Relaxed structures from a DFT study of CH3CHCHN(CH3)CH3 adsorbed on Al/Cu-terminated θ-CuAl2(101)

They can include metastable forms and reference structures, such as a clean host or a free molecule. Learned potentials proposed many of the starting structures, and made any amorphous part.

A slab (Al48C5Cu24H11N), relaxed in rev-vdW-DF2 with the first 30 atoms held:
89
Lattice="12.0884 0 0 -3.0221 11.6434 0 0 0 25" pbc="T T F"
Al 3.979 2.763 6
Al 10.023 2.763 6
Al 0.957 6.644 6
Al 7.001 6.644 6
Al -2.065 10.525 6
Al 3.979 10.525 6
Cu 0 1.254 6.348
Cu 6.044 1.254 6.348
Cu 3.022 5.135 6.348
Cu 9.066 5.135 6.348
Cu 0 9.016 6.348
Cu 6.044 9.016 6.348
Al 0.957 3.626 6.696
Al 7.001 3.626 6.696
Al 3.979 7.507 6.696
Al 10.023 7.507 6.696
Al 0.957 11.388 6.696
Al 7.001 11.388 6.696
Al 2.065 1.235 7.896
Al 8.11 1.235 7.896
Al -0.957 5.116 7.896
Al 5.088 5.116 7.896
Al 2.065 8.997 7.896
Al 8.11 8.997 7.896
Cu 3.022 3.607 8.244
Cu 9.066 3.607 8.244
Cu 0 7.488 8.244
Cu 6.044 7.488 8.244
Cu 3.022 11.369 8.244
Cu 9.066 11.369 8.244
Al 5.056 2.078 8.595
Al 11.124 2.078 8.609
Al 2.055 5.973 8.587
Al 8.094 5.961 8.587
Al -0.984 9.831 8.577
Al 5.063 9.842 8.586
Al 0.96 3.607 9.727
Al 0.977 11.306 9.716
Al 7.01 3.562 9.754
Al 10.034 7.443 9.757
Al 3.995 7.45 9.756
Al 7.006 11.322 9.754
Cu 9.047 2.039 10.143
Cu -0.02 5.934 10.127
Cu 6.032 5.915 10.139
Cu 3.007 9.795 10.149
Cu 9.043 9.794 10.146
Cu 2.983 2.059 10.195
Al 0.955 0.473 10.516
Al 7.025 0.472 10.499
Al 3.983 4.385 10.507
Al 10.02 4.393 10.485
Al 0.98 8.238 10.498
Al 7.004 8.236 10.496
Al 5.071 1.984 11.592
Al 11.073 2.023 11.627
Al -0.994 9.711 11.61
Al 2.002 5.858 11.658
Al 8.059 5.872 11.652
Al 5.026 9.742 11.65
Cu 3.072 0.363 11.948
Cu 9.093 0.421 12.037
Cu -0.006 4.326 11.994
Cu 6.069 4.299 12.03
Cu 3.039 8.164 12.039
Cu 9.085 8.173 12.036
Al 1.613 2.532 12.335
Al 7.707 2.505 12.339
Al -1.356 6.391 12.349
Al 4.696 6.398 12.325
Al 1.662 10.234 12.349
Al 7.651 10.22 12.308
H 3.823 3.634 14.076
H -2.27 11.142 14.247
H 2.703 1.358 14.513
C 2.142 2.3 14.495
H 2.379 4.46 14.699
C 2.98 3.54 14.778
H 10.218 0.761 14.861
C 0.836 2.265 15.019
H 0.296 3.213 15.118
C -2.312 11.496 15.293
N 0.134 1.189 15.367
C 10.794 1.275 15.651
H 10.485 2.327 15.678
H -1.292 11.497 15.703
H 3.404 3.498 15.796
H 9.151 10.804 15.868
H 10.579 0.799 16.619

A slab (Al48C5Cu24H11N), relaxed in rev-vdW-DF2 with the first 30 atoms held:
89
Lattice="12.0884 0 0 -3.0221 11.6434 0 0 0 25" pbc="T T F"
Al 3.979 2.763 6
Al 10.023 2.763 6
Al 0.957 6.644 6
Al 7.001 6.644 6
Al -2.065 10.525 6
Al 3.979 10.525 6
Cu 0 1.254 6.348
Cu 6.044 1.254 6.348
Cu 3.022 5.135 6.348
Cu 9.066 5.135 6.348
Cu 0 9.016 6.348
Cu 6.044 9.016 6.348
Al 0.957 3.626 6.696
Al 7.001 3.626 6.696
Al 3.979 7.507 6.696
Al 10.023 7.507 6.696
Al 0.957 11.388 6.696
Al 7.001 11.388 6.696
Al 2.065 1.235 7.896
Al 8.11 1.235 7.896
Al -0.957 5.116 7.896
Al 5.088 5.116 7.896
Al 2.065 8.997 7.896
Al 8.11 8.997 7.896
Cu 3.022 3.607 8.244
Cu 9.066 3.607 8.244
Cu 0 7.488 8.244
Cu 6.044 7.488 8.244
Cu 3.022 11.369 8.244
Cu 9.066 11.369 8.244
Al 5.073 2.081 8.59
Al 11.108 2.078 8.58
Al 2.042 5.963 8.593
Al 8.093 5.953 8.598
Al 5.07 9.845 8.589
Al -0.967 9.854 8.589
Al 0.975 3.551 9.725
Al 10.016 7.471 9.717
Al 7.012 3.563 9.763
Al 3.988 7.45 9.752
Al 0.977 11.326 9.766
Al 7.011 11.33 9.756
Cu 3.016 2.031 10.146
Cu 9.051 2.041 10.148
Cu 6.034 5.924 10.146
Cu 3.012 9.804 10.146
Cu 9.048 9.814 10.13
Cu -0.028 5.944 10.184
Al 0.97 0.482 10.502
Al 7.009 0.491 10.509
Al 4.01 4.356 10.507
Al 10.018 4.381 10.523
Al 0.97 8.267 10.503
Al 6.998 8.271 10.491
Al 11.088 1.977 11.638
Al 2.056 5.875 11.592
Al 8.08 5.907 11.65
Al 5.045 1.993 11.655
Al -1.017 9.738 11.653
Al 5.037 9.758 11.658
Cu 3.044 0.407 12.038
Cu 9.087 0.421 12.037
Cu 0.038 4.274 11.959
Cu 6.081 4.315 12.043
Cu 3.045 8.185 12.039
Cu 9.064 8.202 11.993
Al 1.656 2.486 12.323
Al 7.702 2.507 12.343
Al 4.714 6.42 12.326
Al -1.32 6.5 12.35
Al 7.71 10.279 12.341
Al 1.662 10.263 12.35
H 10.572 4.409 14.494
N -0.984 6.463 14.54
H 0.991 7.226 14.568
H 2.965 4.37 14.809
H 9.227 5.545 14.791
C 0.425 6.319 14.806
H 9.575 7.906 14.814
H -0.859 8.568 14.785
C 10.28 5.331 15.018
C -1.477 7.732 15.139
C 1.041 5.218 15.253
H 3.014 6.095 15.254
H 0.466 4.313 15.464
C 2.517 5.138 15.465
H 10.408 5.199 16.106
H -1.421 7.668 16.238
H 2.749 4.841 16.5

A slab (Al48C5Cu24H11N), relaxed in rev-vdW-DF2 with the first 30 atoms held:
89
Lattice="12.0884 0 0 -3.0221 11.6434 0 0 0 25" pbc="T T F"
Al 3.979 2.763 6
Al 10.023 2.763 6
Al 0.957 6.644 6
Al 7.001 6.644 6
Al -2.065 10.525 6
Al 3.979 10.525 6
Cu 0 1.254 6.348
Cu 6.044 1.254 6.348
Cu 3.022 5.135 6.348
Cu 9.066 5.135 6.348
Cu 0 9.016 6.348
Cu 6.044 9.016 6.348
Al 0.957 3.626 6.696
Al 7.001 3.626 6.696
Al 3.979 7.507 6.696
Al 10.023 7.507 6.696
Al 0.957 11.388 6.696
Al 7.001 11.388 6.696
Al 2.065 1.235 7.896
Al 8.11 1.235 7.896
Al -0.957 5.116 7.896
Al 5.088 5.116 7.896
Al 2.065 8.997 7.896
Al 8.11 8.997 7.896
Cu 3.022 3.607 8.244
Cu 9.066 3.607 8.244
Cu 0 7.488 8.244
Cu 6.044 7.488 8.244
Cu 3.022 11.369 8.244
Cu 9.066 11.369 8.244
Al 5.086 2.097 8.582
Al 11.115 2.08 8.585
Al 2.068 5.977 8.578
Al 8.089 5.958 8.586
Al -0.958 9.843 8.606
Al 5.039 9.827 8.604
Al 0.965 3.575 9.746
Al 6.993 11.322 9.731
Al 0.98 11.366 9.712
Al 7.026 3.553 9.761
Al 10.028 7.436 9.754
Al 3.995 7.465 9.843
Cu 3.004 2.043 10.118
Cu 9.059 2.044 10.129
Cu -0.021 5.92 10.143
Cu 6.04 5.916 10.133
Cu 9.039 9.792 10.114
Cu 3.031 9.796 10.256
Al 0.945 0.522 10.473
Al 4.044 4.306 10.462
Al 10.021 4.373 10.497
Al 0.972 8.231 10.508
Al 7.048 0.426 10.55
Al 6.904 8.308 10.582
Al 11.101 2.02 11.649
Al 2.025 5.759 11.588
Al 8.048 5.882 11.627
Al -1.036 9.797 11.616
Al 5.037 1.937 11.658
Al 5.034 9.81 11.948
Cu 2.995 0.456 11.985
Cu 9.164 0.471 12.015
Cu 6.091 4.248 12.025
Cu 0.003 4.302 12.035
Cu 9.077 8.195 12.016
Cu 2.967 8.059 12.139
Al 1.682 2.544 12.337
Al 7.715 2.473 12.344
Al 4.651 6.234 12.31
Al -1.414 6.358 12.338
Al 1.593 10.315 12.266
Al 7.835 10.385 12.294
C 4.455 9.577 13.944
C 3.092 8.949 14
H 0.621 8.226 14.086
N 1.923 9.894 14.2
H 4.457 10.634 14.261
H 5.588 7.762 14.405
H 5.92 0.088 14.698
C 0.778 9.108 14.724
H 6.486 9.263 14.69
H -0.131 9.725 14.723
H 3.018 8.156 14.764
C 5.486 8.806 14.759
C 2.155 11.041 15.116
H 1.207 11.588 15.225
H 1.004 8.776 15.751
H 5.204 8.757 15.827
H 2.496 10.677 16.099

A slab (Al48C5Cu24H11N), relaxed in rev-vdW-DF2 with the first 30 atoms held:
89
Lattice="12.0884 0 0 -3.0221 11.6434 0 0 0 25" pbc="T T F"
Al 3.979 2.763 6
Al 10.023 2.763 6
Al 0.957 6.644 6
Al 7.001 6.644 6
Al -2.065 10.525 6
Al 3.979 10.525 6
Cu 0 1.254 6.348
Cu 6.044 1.254 6.348
Cu 3.022 5.135 6.348
Cu 9.066 5.135 6.348
Cu 0 9.016 6.348
Cu 6.044 9.016 6.348
Al 0.957 3.626 6.696
Al 7.001 3.626 6.696
Al 3.979 7.507 6.696
Al 10.023 7.507 6.696
Al 0.957 11.388 6.696
Al 7.001 11.388 6.696
Al 2.065 1.235 7.896
Al 8.11 1.235 7.896
Al -0.957 5.116 7.896
Al 5.088 5.116 7.896
Al 2.065 8.997 7.896
Al 8.11 8.997 7.896
Cu 3.022 3.607 8.244
Cu 9.066 3.607 8.244
Cu 0 7.488 8.244
Cu 6.044 7.488 8.244
Cu 3.022 11.369 8.244
Cu 9.066 11.369 8.244
Al 5.071 2.081 8.59
Al 11.109 2.075 8.58
Al 2.034 5.96 8.598
Al 8.093 5.956 8.6
Al 5.069 9.844 8.589
Al -0.965 9.856 8.587
Al 0.974 3.552 9.726
Al 10.018 7.478 9.716
Al 7.01 3.562 9.764
Al 3.986 7.445 9.757
Al 0.976 11.327 9.763
Al 7.011 11.328 9.755
Cu 3.016 2.03 10.141
Cu 9.048 2.038 10.149
Cu 6.023 5.923 10.146
Cu 3.012 9.801 10.145
Cu 9.051 9.815 10.126
Cu -0.042 5.942 10.198
Al 0.986 0.471 10.498
Al 7.009 0.487 10.506
Al 4 4.356 10.503
Al 10.023 4.361 10.515
Al 0.964 8.268 10.504
Al 6.996 8.276 10.489
Al 11.106 1.963 11.608
Al 2.044 5.869 11.6
Al 8.049 5.9 11.628
Al 5.038 1.988 11.656
Al -1.021 9.73 11.676
Al 5.037 9.76 11.656
Cu 3.045 0.404 12.038
Cu 9.09 0.422 12.038
Cu 0.042 4.266 11.976
Cu 6.069 4.306 12.042
Cu 3.045 8.181 12.036
Cu 9.063 8.209 11.985
Al 1.685 2.498 12.31
Al 7.687 2.494 12.343
Al -1.435 6.41 12.35
Al 4.687 6.392 12.344
Al 1.661 10.262 12.342
Al 7.716 10.285 12.341
H 0.836 6.35 14.388
N -1.278 6.221 14.522
H 9.719 4.408 14.58
H -0.015 7.901 14.622
C 10.71 4.811 14.816
H 9.678 7.988 14.821
H 8.733 6.48 14.882
C 0.006 6.841 14.914
H 0.116 1.97 14.964
C 9.685 6.946 15.171
H 10.471 2.232 15.277
C -0.412 4.024 15.302
H 0.576 4.436 15.527
C -0.605 2.564 15.55
H 0.156 6.759 16.003
H 9.803 6.904 16.266
H -0.429 2.321 16.61

A slab (Al48C5Cu24H11N), relaxed in rev-vdW-DF2 with the first 30 atoms held:
89
Lattice="12.0884 0 0 -3.0221 11.6434 0 0 0 25" pbc="T T F"
Al 3.979 2.763 6
Al 10.023 2.763 6
Al 0.957 6.644 6
Al 7.001 6.644 6
Al -2.065 10.525 6
Al 3.979 10.525 6
Cu 0 1.254 6.348
Cu 6.044 1.254 6.348
Cu 3.022 5.135 6.348
Cu 9.066 5.135 6.348
Cu 0 9.016 6.348
Cu 6.044 9.016 6.348
Al 0.957 3.626 6.696
Al 7.001 3.626 6.696
Al 3.979 7.507 6.696
Al 10.023 7.507 6.696
Al 0.957 11.388 6.696
Al 7.001 11.388 6.696
Al 2.065 1.235 7.896
Al 8.11 1.235 7.896
Al -0.957 5.116 7.896
Al 5.088 5.116 7.896
Al 2.065 8.997 7.896
Al 8.11 8.997 7.896
Cu 3.022 3.607 8.244
Cu 9.066 3.607 8.244
Cu 0 7.488 8.244
Cu 6.044 7.488 8.244
Cu 3.022 11.369 8.244
Cu 9.066 11.369 8.244
Al 5.066 2.081 8.587
Al 11.103 2.068 8.573
Al 2.029 5.958 8.598
Al 8.101 5.96 8.609
Al 5.071 9.842 8.585
Al -0.967 9.854 8.585
Al 0.976 3.543 9.706
Al 10.028 7.485 9.73
Al 7.007 3.563 9.758
Al 3.987 7.441 9.753
Al 0.975 11.33 9.755
Al 7.011 11.323 9.755
Cu 3.012 2.031 10.145
Cu 9.043 2.033 10.143
Cu 6.022 5.92 10.143
Cu 3.011 9.796 10.138
Cu 9.047 9.813 10.127
Cu -0.045 5.942 10.204
Al 0.988 0.47 10.493
Al 7.005 0.476 10.497
Al 4.001 4.354 10.5
Al 10.018 4.356 10.521
Al 0.962 8.263 10.509
Al 6.997 8.273 10.485
Al 11.102 1.948 11.586
Al 2.044 5.864 11.594
Al 8.041 5.902 11.635
Al -1.016 9.744 11.648
Al 5.039 9.755 11.65
Al 5.029 1.981 11.652
Cu 0.054 4.236 11.939
Cu 3.045 0.402 12.038
Cu 9.088 0.414 12.035
Cu 6.066 4.301 12.038
Cu 3.05 8.179 12.028
Cu 9.059 8.206 11.991
Al 1.677 2.476 12.328
Al 7.658 2.464 12.312
Al -1.421 6.398 12.349
Al 4.685 6.384 12.341
Al 1.677 10.277 12.324
Al 7.713 10.277 12.345
H -0.072 8.286 14.272
H 1.012 6.889 14.408
C -1.116 6.391 14.537
H 8.275 4.45 14.605
H 9.961 2.166 14.672
H 0.081 4.609 14.737
H 10.004 6.822 14.819
C 0.068 7.32 14.78
C -0.923 5.03 14.866
H -0.462 2.57 15.176
N 10.257 4.159 15.299
C 10.566 2.737 15.398
C 8.867 4.528 15.535
H 8.804 5.556 15.914
H 0.194 7.524 15.856
H 8.44 3.841 16.275
H 10.334 2.376 16.411
